Crystal & Symmetry & Functional & R2SCAN gap without the coupling [eV] \\
\hline
CaLaNpO6 & P-31c & r2SCAN meta-GGA & 1.34 \\
SrCd2UO6 & R3 & r2SCAN meta-GGA & 2.26 \\
Rb2HfTeS2 & Cmcm & r2SCAN meta-GGA & 1.74 \\
F8Rb2Te & Imm2 & r2SCAN meta-GGA & 3.73 \\
C8H16N4S2 & C2/c & r2SCAN meta-GGA & 1.70 \\
Na3ScAl2Se6 & C2/m & r2SCAN meta-GGA & 1.98 \\
C12H2F8N2 & P21/c & r2SCAN meta-GGA & 1.77 \\
C12H8CdCl2N2 & C2/c & r2SCAN meta-GGA & 2.89 \\
AgCl6Sn2Tl & P1 & r2SCAN meta-GGA & 2.97 \\
C9H17NO3 & P-1 & r2SCAN meta-GGA & 4.99 \\
B2LiO6Sb & P21/c & r2SCAN meta-GGA & 4.30 \\
C7H16N2O4 & P21 & r2SCAN meta-GGA & 5.02 \\